Computed values

crystal, symmetry, case, theory, remark, result, experimental value
monoclinic WMoS₃, #6, -, SevenNet-l3i5 (machine-learned potential), -, volume 16.7 Å³/atom, -
cubic ZnMn₃C, #221, -, r2SCAN, -, lattice constant a 3.970 Å, a = 3.93 Å (perovskite)
MoPt2SeS4Te, P1, -, r²SCAN+rVV10, -, volume 21.5 Å³/atom, -
tetragonal Co₄Ir₃, #139, -, PBEsol, -, net moment 0.88 μB/atom, -
rhombohedral NbTa₂VC₄, #160, -, PBEsol+DMFT, -, largest lasting moment of a d shell in the paramagnet 0.198 μB; largest instantaneous moment of a d shell 1.771 μB; mass enhancement of the quasiparticles 1.121, -
orthorhombic H₂MnOCl₂, #62, -, N12, -, net moment 0.83 μB/atom, -
monoclinic Sb₂STe₂, #6, "two-dimensional (2D) nanosheet, 1 ML", MACE-MPA-0+D3(BJ) (machine-learned potential), -, cleavage energy 0.44 J/m2, -
MnCoO4, C2/m, "sheet, 2 layers", HSE06+D3(BJ), doubtful: this k-mesh is coarse for a metal, ionization energy 9.44 eV, -
cubic InSrBa, #216, "(110) slab, 11.5 Å thick", HSE06, doubtful: it includes the strain energy of another functional's geometry, surface energy 0.40 J/m2, -
rhombohedral PdCa₄O₆, #167, "S substituting for O, 1 in every 24 substituted", PBEsol, -, theoretical widest gap near the Fermi level 1.695 eV; theoretical gap between filled and empty levels 1.695 eV, -
tetragonal Al₇Cu, #123, -, PBEsol, doubtful, density of states within about 0.4 eV of the Fermi level 0.356 states/eV per atom, -
triclinic Au₃Te₆Br₂Cl, #1, -, HSE06+D3(BJ), doubtful: it includes the strain energy of another functional's geometry, energy of mixing from AuTe2Cl and AuTe2Br in the Cm structure 1.725 meV/atom, -
hcp Ni, P63/mmc, "Cu substituting for Ni, 1 in 36", r2SCAN, -, density of states within about 0.4 eV of the Fermi level 1.386 states/eV per atom; spin polarisation near the Fermi level -77.78 %; net spin moment of the cell 23.37 μB; largest spin moment on one atom 0.726 μB, -
Sr3CoC3N3, P63/m, "Fe substituting for Co, 1 in 4", Hartree-Fock, -, net spin moment of the cell 1 μB; largest spin moment on one atom 3.442 μB, -
tetragonal Al₄Fe₂Sc, #139, "Tl substituting for Al, 1 in every 16 substituted", r2SCAN, -, substitution energy 1.66 eV, -
orthorhombic Ru₆TaHf₅, #71, "(001) slab, 6.8 Å thick", r²SCAN+SOC, -, density of states within about 0.2 eV of the Fermi level 0.616 states/eV per atom, -